Calculated properties

rearranged OH-terminated amorphous InGaZnO₄ after adsorption of 6.9 HCl/nm² (1.16 nm² slab cell) was studied in r²SCAN+rVV10 (remark: a rebuilt layer, which a real surface needn't reach; from a provisional projection; one patch of a glass that a learned potential made), where its mean Zn–O back-bond ICOHP on the unmodified surface (bonds that stay intact, surface Zn later lifted and bonded to 2 added Cl) equals -2.15 eV and its ⟨ICOHP⟩ of intact Zn–O back bonds after modification (lifted surface Zn carrying 2 added Cl) equals -2.19 eV.
Within r²SCAN on PBEsol geometries, substitutional Zn on the Nb site at the 1/2⟨111⟩ edge dislocation in Nb (Im3̄m, #229) (1/2⟨111⟩(110) slip system, dislocation line along ⟨112⟩, one defect every 8.0 Å along the dislocation) (remark: this method missed its lab check in other metals) is found to have an E_b to the dislocation, positive if attractive of 0.44 eV.
Cleavage fracture on a (111) plane decorated with Ti_Si substitutional defects in Si (Fd3̄m, #227) (Γ_Ti = 1.95 nm⁻² (1 per 4 primitive 2D cells), cell charge q = 0, cleavage between atomic planes spaced by 2.36 Å, pre-cleavage state with Ti in the host) was studied in r2SCAN meta-GGA, where its net Bader charge of titanium equals 1.25 e, its nearest Ti–Si separation equals 2.492 Å and its expansion perpendicular to the sheet equals 0.12 Å.
Within B2GP-PLYP-D3(BJ)//ωB97X-D3(BJ), the gas-phase dissociation V(O)Me → VMe + O (remark: not checked against measurements) is found to have a 0 K bond dissociation energy of 6.59 eV.
lone Cu atom on a substrate-free pristine InSe single layer was studied in HSE06+rVV10 on r²SCAN+rVV10 geometries (remark: the same calculation in r2SCAN+rVV10 missed its lab check), where its binding energy at the global-minimum site with respect to the free atom, positive if bound equals 1.62 eV.
The reaction OH* + CF3C2H4SH → C3H4F3S* + H2O on non-crystalline HfO₂ with 6.7 surface OH groups per square nanometer (in-plane cell area 1.19 nm²) was studied in optB88-vdW//r²SCAN+rVV10 (remark: r2SCAN+rVV10 missed its lab check on barriers; one patch of a glass that a learned potential made), where its reaction barrier from the adsorbed state equals 0.20 eV and its transition-state level, with the zero of energy at the separated reactants equals -0.98 eV.
Within B3LYP-D4/C-PCM with no outer waters, the [CdF₄]²⁻ anion in water (singlet with a tetrahedral ligand arrangement) is found to have a highest harmonic vibrational frequency of 386 cm-1.
Within HSE06 hybrid DFT, the vacancy-Ge pair (V_Ga–Ge_Ga) in wurtzite GaN (P6₃mc, #186) (defect charge +1, electron spin 3/2, point symmetry ~C1) (remark: the ground state is unsure) is found to have an integrated spin density summed over all Ga sites of -0.03 electrons, an integrated spin density summed over all Ge sites of 0.00 electrons and an integrated spin density summed over all N sites of 3.04 electrons.